Simulation summary

## solute Mo atom at the [1-10] symmetric tilt CSL boundary Σ27(115) in fcc Cu, solute on the Cu site 0.3 Å away from the interface plane, boundary area of 1.00 nm² per solute atom
DFT-r2SCAN results
remark: this method missed its lab check
segregation energy from a substitutional site in bulk Cu (negative if bound): -0.01 eV

## antimony at the coincidence-lattice interface of copper (111) with the titanium-terminated (111) face of TiN, most open Cu site substituted (one solute per 0.66 nm²), 4:3 commensurate cells, misorientation 30°, TiN strains -2.4% and -2.4%
DFT-r2SCAN results
remark: not checked against measurements; an idealized interface, with no sites tried inside the TiN
segregation energy from a substitutional site in bulk Cu (negative if bound): -0.45 eV